Compound	Space group	System	Theory	Remark	Result
GdAsO4	I41/amd	-	SOGGA	-	maximum spin magnetic moment on a single atom 6.793 μ_B
hexagonal LaAg2Al3	No. 191	-	HSE12s	-	lowest zone-center optical phonon frequency (negative if imaginary) 89.28 cm^-1
tetragonal LaAuZn2Ge	No. 107	-	AM05	-	ΔH_f -0.59 eV per atom
orthorhombic MnCoB	No. 46	-	DFT (LDA)	-	ΔH_f -0.36 eV per atom
trigonal Hf6CNO	No. 149	under uniaxial strain of -1.5% in the [1-100] direction	MS-B86bl	-	electronic DOS in a window of about ±0.2 eV centered on the Fermi energy 0.654 states/eV per atom
cubic ordered Ba0.25Sr0.75O	No. 221	under biaxial strain of -2% in the (001) plane	HISS	without LO-TO splitting	highest optical phonon frequency at Γ 344 cm^-1
tetragonal Ge	No. 139	-	DFT-HSE06	-	calculated bandgap 0.00 eV
tetragonal PbTa2O6	No. 123	-	DFT-r2SCAN	-	calculated direct band gap 3.136 eV
orthorhombic GaNbO4	No. 30	-	vdW-DF-C09	doubtful: it includes the strain energy of another functional's geometry	ΔH_f -2.55 eV per atom
triclinic Tl4H4TeSe3	No. 1	-	r2SCAN+D3(BJ)	doubtful: the cell may not be fully relaxed	highest Γ-point phonon frequency of the simulation cell 4338 cm^-1
MoPt2-type VPt2	-	under biaxial strain of -1% in the (001) plane	MEAM (force field)	-	strain energy per atom 3.361 meV per atom; mean in-plane stress σ_∥ (positive = tensile) -3.709 GPa
monoclinic AlNbO4	-	-	PET-OMAD-S (machine-learned potential)	without LO-TO splitting	highest optical phonon frequency at Γ 913 cm^-1